First-principles data

Within optB88-vdW//rev-vdW-DF2, the reaction MoOCl2* → MoOCl* + Cl* on Mo(111) (remark: this method puts whole depositions too far uphill) is found to have a reaction energy with each species adsorbed separately of -0.15 eV.
The reaction [C2H3O2]* + Ru(dmbd)(CO)3 → [C2H3O2]Ru(dmbd)(CO)2* + CO (Ru(dmbd)(CO)3 = tricarbonyl(2,3-dimethylbutadiene)ruthenium) at a full inhibitor layer of acetic acid (bound by AcOH → C2H3O2* + ½ H2; 7.6 per nm²), less one molecule per cell, on clean Ru(0001) (simulation cell cross-section 1.57 nm²) was studied in r2SCAN+rVV10 (remark: not checked against measurements), where its net reaction energy with reactants and products at infinite separation equals 1.43 eV.
Within RPBE//r2SCAN+rVV10, the reaction O-Zr(C5H5)(NMe2)2* + H → O-Zr(C5H5)(NMe2)* + HNMe2 (ligand's removal by a hydrogen atom; following O-H* + ZrCp(NMe2)3 → O-Zr(C5H5)(NMe2)2* + HNMe2; the grafted Zr is bonded to one O of the surface) on low-cristobalite SiO2(101) with 4.9 single silanol groups per square nanometre (periodic surface cell, 1.63 nm²) (remark: not checked against measurements) is found to have a reaction energy for the lowest-energy site found, between separated reactants and separated products of -1.09 eV.